Simulation summary

With HSE06-D3(BJ)//r²SCAN+rVV10, we obtain for phenylphosphonic acid adsorbed on methylated a-SiO2 (SiOCH model) with 2.8 Si-CH3 and 1.4 OH per nm² (1.45 nm² periodic slab model) (remark: not checked against measurements; one patch of a glass that a learned potential made; the slab may have a lower form) a ΔE_ads for the molecularly adsorbed state (negative = stable) of -1.54 eV.